Computed values

- an isolated pair of neutral P and Re atoms, lowest electronic state found, the interaction energy over the bare nuclei's repulsion: scalar-relativistic r2SCAN (remark: not checked against measurements) screening function at an interatomic distance of 0.25 Å 0.161, screening function at an interatomic distance of 0.3 Å 0.123, screening function at an interatomic distance of 0.35 Å 0.0961, screening function at an interatomic distance of 0.4 Å 0.0763, screening function at an interatomic distance of 0.45 Å 0.0608, screening function at an interatomic distance of 0.5 Å 0.0486
- isolated Ne⁰–Pt⁰ atom pair, lowest electronic state found, interaction energy divided by the bare nuclear Coulomb repulsion: scalar-relativistic r2SCAN (remark: not checked against measurements; lacks spin-orbit coupling, which matters here) screening function at an interatomic distance of 0.9 Å 0.0111, screening function at an interatomic distance of 1 Å 0.00768, screening function at an interatomic distance of 1.1 Å 0.00523, screening function at an interatomic distance of 1.2 Å 0.00349, screening function at an interatomic distance of 1.3 Å 0.00230, screening function at an interatomic distance of 1.4 Å 0.00150
- an isolated pair of neutral Ti and Xe atoms, lowest electronic state found, the interaction energy over the bare nuclei's repulsion: scalar-relativistic r2SCAN (remark: not checked against measurements) screening function at an interatomic distance of 0.25 Å 0.174, screening function at an interatomic distance of 0.3 Å 0.134, screening function at an interatomic distance of 0.35 Å 0.106, screening function at an interatomic distance of 0.4 Å 0.0852, screening function at an interatomic distance of 0.45 Å 0.0698, screening function at an interatomic distance of 0.5 Å 0.0573
- an isolated pair of neutral Si and Sn atoms, lowest electronic state found, the interaction energy over the bare nuclei's repulsion: scalar-relativistic r2SCAN (remark: not checked against measurements) screening function at an interatomic distance of 0.25 Å 0.187, screening function at an interatomic distance of 0.3 Å 0.149, screening function at an interatomic distance of 0.35 Å 0.121, screening function at an interatomic distance of 0.4 Å 0.0975, screening function at an interatomic distance of 0.5 Å 0.0650, screening function at an interatomic distance of 0.6 Å 0.0457
- an isolated pair of neutral P and Pt atoms, lowest electronic state found, the interaction energy over the bare nuclei's repulsion: scalar-relativistic r2SCAN (remark: not checked against measurements) screening function at an interatomic distance of 0.25 Å 0.160, screening function at an interatomic distance of 0.3 Å 0.123, screening function at an interatomic distance of 0.35 Å 0.0965, screening function at an interatomic distance of 0.4 Å 0.0766, screening function at an interatomic distance of 0.45 Å 0.0611, screening function at an interatomic distance of 0.5 Å 0.0490
- isolated Br⁰–Tc⁰ atom pair, lowest electronic state found, interaction energy divided by the bare nuclear Coulomb repulsion: scalar-relativistic r2SCAN (remark: not checked against measurements) screening function at an interatomic distance of 0.7 Å 0.0231, screening function at an interatomic distance of 0.8 Å 0.0164, screening function at an interatomic distance of 0.9 Å 0.0118
- an isolated pair of neutral Ca and Te atoms, lowest electronic state found, the interaction energy over the bare nuclei's repulsion: scalar-relativistic r2SCAN (remark: not checked against measurements) screening function at an interatomic distance of 0.6 Å 0.0415, screening function at an interatomic distance of 0.7 Å 0.0287, screening function at an interatomic distance of 0.8 Å 0.0208, screening function at an interatomic distance of 0.9 Å 0.0156, screening function at an interatomic distance of 1 Å 0.0118, screening function at an interatomic distance of 1.1 Å 0.00896
- isolated F⁰–Mg⁰ atom pair, lowest electronic state found, interaction energy divided by the bare nuclear Coulomb repulsion: scalar-relativistic r2SCAN (remark: not checked against measurements; the basis may hold a barely bound electron too tightly) screening function at an interatomic distance of 0.125 Å 0.463